PBEsol run on tetragonal YOCl in P4/nmm, neutral H interstitial, 24-atom cell, from the pure elements (remark: doubtful: it includes the strain energy of another functional's geometry) finished: formation energy E_f = 3.5 eV
r²SCAN run on HfMo2 in Fd-3m, neutral Hf vacancy, 24-atom cell, Mo-rich finished: formation energy E_f = 5.3 eV
PBE run on barium telluride, (110) thin film, around 10 Å in thickness finished: calculated E_g^dir = 1.789 eV
r²SCAN run on In₃AlGaN₂Sb₃ in No. 8 finished: DOS within ~0.2 eV of E_F = 0.148 states/eV per atom
PBEsol run on Al₂PAs in No. 160, neutral antisite As on the Al sublattice (AsAl) (next to 1 As and 3 P), simulation box of 28 atoms (remark: doubtful) finished: calculated largest spacing between adjacent energy levels near the Fermi level = 0.539 eV
HSE06@PBE run on MgZn₂S₂Se in No. 156 finished: calculated largest spacing between adjacent energy levels near the Fermi level = 2.885 eV, calculated occupied-unoccupied gap = 2.885 eV
PBE run on zinc telluride, (101̄0) thin film, t ≈ 11 Å, outermost Te atoms replaced with S finished: conduction band minimum below the vacuum level = 4.2 eV
PBE run on RuIr in P-6m2, (11-20) surface, 8.1 Å film finished: WF = 4.8 eV
LDA run on InAlN₂ in No. 156, neutral antisite In on the Al sublattice (InAl), simulation box of 36 atoms finished: calculated largest spacing between adjacent energy levels near the Fermi level = 0.919 eV, calculated occupied-unoccupied gap = 0.919 eV [lab value: Al0.5In0.5N (alloy, wurtzite, P63mc): optical gap 2.56 eV (film, sputtered on sapphire, degenerate n-type 10^20-10^21 cm-3, Burstein-Moss shifted)]
PBE run on yttrium fluoride (101̄0) in No. 164, film thickness 17.0 Å finished: valence band maximum below the vacuum level = 8.7 eV
r²SCAN run on MoCo (101) in No. 123, film thickness 8.5 Å finished: DOS within ~0.2 eV of E_F = 1.133 states/eV per atom
LDA run on Sb2Se3, I substituting for Se (site 1 of 3) in a sheet, 5.56% I finished: total magnetization of the cell = 0.997 Bohr magnetons, maximum site-projected spin moment = 0.238 Bohr magnetons